LDA predicts that In2PN (space group #115) has a lowest optical phonon at the zone centre (negative if imaginary) of 85.47 cm⁻¹. MACE-MPA-0 (machine-learned potential) predicts that SrPbO3 (space group #140) has a lowest optical phonon at the zone centre (negative if imaginary) of -121.1 cm⁻¹.